Simulation summary

Q: What does HSE06 give for RbTl2SbF6 [Cm]?
A: The calculated direct gap Eg^dir is 4.72 eV.

Task: estimate the HSE06 result for LuTaO4 [P21].
Answer: calculated direct gap Eg^dir 5.37 eV

Task: estimate the HSE06 result for vacancy-ordered double perovskite Rb2TiCl6.
Answer: calculated direct gap Eg^dir 3.48 eV

Task: estimate the HSE06 result for CaMg2TeO6 [R3].
Answer: calculated direct gap Eg^dir 5.23 eV

Task: estimate the HSE06+D3 result for stannite Cu2ZnSiSe4.
Answer: calculated direct gap Eg^dir 1.76 eV, density 5.43 g cm⁻³ and energy above the convex hull of competing phases 7 meV/atom
Experiment gives Cu2ZnSiSe4 (orthorhombic, Pmn21) a density of 5.22 g/cm³ (experimental density). Experiment gives Cu2ZnSiSe4 (wurtz-stannite, Pmn21) a smallest direct gap of 2.35 eV (300 K).

Q: What does HSE06 give for Mn2PN3 [Cmc21]?
A: The calculated direct gap Eg^dir is 3.84 eV.

Q: What does HSE06 give for LaZnNS [Cmc21]?
A: The calculated direct gap Eg^dir is 2.93 eV and the density is 5.91 g cm⁻³.

Q: What does HSE06 give for Bi2GaO4Br [P4/nbm]?
A: The calculated direct gap Eg^dir is 3.35 eV.

Task: estimate the HSE06 result for KCrCl2 [C2/m].
Answer: calculated direct gap Eg^dir 3.22 eV

Q: What does r²SCAN+rVV10 give for WO3 [I23]?
A: The calculated direct gap Eg^dir is 2.18 eV.
Experiment gives WO3 (P21/c) a smallest direct gap of 3.5 eV (direct optical gap, photoelectrochemical).

Task: estimate the r2SCAN result for Li7N2Cl [R-3m].
Answer: calculated direct gap Eg^dir 2.05 eV

Task: estimate the HSE06 result for AlB3O6 [P-31m].
Answer: calculated direct gap Eg^dir 8.13 eV

Q: What does HSEsol give for CaAg4SnTe4 [P2/m]?
A: The calculated direct gap Eg^dir is 1.48 eV, the density is 6.86 g cm⁻³ and the energy above the convex hull of competing phases is 5 meV/atom.

Task: estimate the HSE06 result for LiAcSiO4 [I-4].
Answer: calculated direct gap Eg^dir 6.65 eV, density 5.86 g cm⁻³ and energy above the convex hull of competing phases 12 meV/atom

Q: What does r²SCAN+rVV10 give for Rb2Ni3Se4 [Fmmm]?
A: The calculated direct gap Eg^dir is 0.87 eV.

Task: estimate the HSE06 result for Li5CuS3 [Imm2].
Answer: calculated direct gap Eg^dir 3.56 eV, density 2.41 g cm⁻³ and energy above the convex hull of competing phases 4 meV/atom